[r2SCAN with half a core hole] underdense amorphous InGaZnO₄ of density 5.53 g/cm³, O atom (neighbours Ga at 1.93 Å (which has 4 O), Ga at 1.96 Å (4 O), Ga at 1.97 Å (4 O), Ga at 2.13 Å (5 O); 2.21 Å from the defect) at an O vacancy (charge +2; the missing O was bonded to 2 Ga and 1 Zn; nearest metals Ga at 1.8 Å, Zn at 2.0 Å, Ga at 2.1 Å, Ga at 3.3 Å and Ga at 3.7 Å), broadening width 1 eV, energies corrected to reproduce the experimental peak in ZnO (remark: not checked against measurements; a learned potential made the glass): peak cross-section of the O K-edge absorption (the only peak) = 1.42 Mb
[DFT-HSE06] hexagonal La2O3 in P-3m1, Ti on La's site, charge 0, spin 1/2, about Cs symmetry, nucleus: O with 1 Ti at 1.98 Å and 3 La at 2.36 to 2.37 Å, 1.98 Å from the atom with the most spin: isotropic ¹⁷O hyperfine coupling a = 0.59 MHz, axial ¹⁷O hyperfine coupling b (A∥ = a + 2b) = -6.01 MHz, net spin on the atom (in its Voronoi cell) = 0.035 electrons, net p spin on the atom (in its PAW sphere) = 0.016 electrons